compound & case & method & remark & result \\
\hline
amorphous InGaZnO4 with 6.9 OH per nm² & MoO2Cl2 adsorbed on a full inhibitor layer of (dimethylamino)trimethylsilane (bound by SiMe3(NMe2) + H* → SiC3H9* + C2H7N; 3.4 per nm²), 1.16 nm² cell, gas at 10 Pa & transition-state theory on HSE06-D3(BJ)//r2SCAN+rVV10 & not checked against measurements; one patch of a glass that a learned potential made; the slab has a lower form; with estimated vibrations & log10 of the equilibrium fractional coverage by the intact molecule, ignoring reactions (400 °C) -10.2 \\
aqueous cleavage of the Si-H bond of Si(BH3⁻)(SiH3)(OH)-H (a cluster model of silicon with boron) by water & 3 further explicit waters, in pure water, an alternative to the lowest path found, dissociative path & ωB97M-V/C-PCM//B3LYP-D4 & this method missed its lab check; rough, as a constrained structure stands in for a saddle & Gibbs energy barrier at 25 °C (largest rise from the reactants or any minimum reached first) 154.5 kJ/mol \\
HCl adsorbed on amorphous SiO$_{2}$ (F: 4.1 nm⁻²) & coverage 0.69 per nm², intact & r2SCAN+rVV10 & one small patch, and a learned potential made the glass; the surface is metastable, as it has a lower form & net Bader charge on the adsorbate 0.01 e; vacuum level shift on adsorption -0.08 eV \\
reaction CH$_{3}$N(CH$_{2}$)NH$_{2}$* + O* → CH$_{3}$N(CH)NH$_{2}$* + OH* on the Ru(0001) surface & - & r2SCAN+rVV10//rev-vdW-DF2 & the same calculation in rev-vdW-DF2 missed its lab check & activation barrier from the separately adsorbed reactants 1.65 eV \\